{"compound": "ZnSnAsSb(010)", "space_group": "Cc", "system": "8.6 Å thick layer", "method": "PET-OMAD-S (machine-learned potential)", "E_surf [J/m2]": 0.5}
{"compound": "BaGa(100)", "space_group": "I4/mmm", "system": "11.0 Å thick layer", "method": "rVV10+SOC", "remark": "doubtful: it includes the strain energy of another functional's geometry", "E_surf [J/m2]": 0.8}